First-principles data

| crystal | system | theory | remark | result |
|---|---|---|---|---|
| gaseous TiCl4(NMe3)⁻ | doublet, anion of: tetrachloro(trimethylamine)titanium | ωB97X-D3(BJ) | - | min. Ti-Cl distance (centre to ligand) 2.318 angstrom; maximum Ti–Cl distance (central atom to ligand) 2.327 angstrom; Ti–N interatomic distance 2.427 angstrom; min ∠Cl-Ti-Cl 94 degrees; max. bond angle Cl-Ti-Cl 122 degrees; smallest Cl–Ti–N valence angle 84 degrees |
| Ce-doped t-Hf$_{0.5}$Zr$_{0.5}$O$_{2}$ (P42/nmc, 6.25% Ce on cation sites) | clamped to the polar phase's (001) plane at -2% biaxial strain, in its own lowest orientation, one quasi-random Hf15Zr15Ce2O64 cell | HSE06 on r2SCAN+rVV10 geometries | not checked against measurements | computed band gap (counting any defect levels) 4.34 eV |
| bond scission of adsorbed BH$_{2}$Cl that gives BH$_{2}$* and Cl* on molybdenum (321) | - | r2SCAN+rVV10//rev-vdW-DF2 | the same calculation in rev-vdW-DF2 missed its lab check | activation energy from the adsorbed reactant 0.06 eV; apparent activation energy relative to the gas-phase reactant -2.90 eV |
| amorphous Si$_{3}$N$_{4}$ film surface (4.3 NH$_{2}$/nm² and 4.3 NH/nm²) against amorphous SiO$_{2}$ film surface (4.1 OH/nm²) | initial uptake of Hf(NO3)4 with no inhibitor, precursor at 10 Pa | transition-state theory on HSE06-D3(BJ)//r2SCAN+rVV10 (no better than guessing on published processes) | r2SCAN+rVV10 missed its lab check on sticking probabilities; first steps on ideal surfaces, not a film's selectivity; one patch of a glass that a learned potential made; the slab has a lower form; this approach missed its lab check on selectivity; uptake on Si3N4 may be too high | orders of magnitude by which the uptake rate on Si$_{3}$N$_{4}$ exceeds that on SiO$_{2}$ at 150 °C 3.4; orders of magnitude by which the uptake rate on Si$_{3}$N$_{4}$ exceeds that on SiO$_{2}$ at 250 °C 3.4; orders of magnitude by which the uptake rate on Si$_{3}$N$_{4}$ exceeds that on SiO$_{2}$ at 350 °C 2.7 |